First-principles data

1. Sc2SbS (R3m): PBEsol density of states within about 0.2 eV of the Fermi level 0.752 states/eV per atom, mean Fermi velocity 3.277 10⁵ m/s, shear modulus (Hill average) 35.13 GPa, Young's modulus (Hill average) 92.59 GPa, elastic constant C11 100.9 GPa, elastic constant C12 60.22 GPa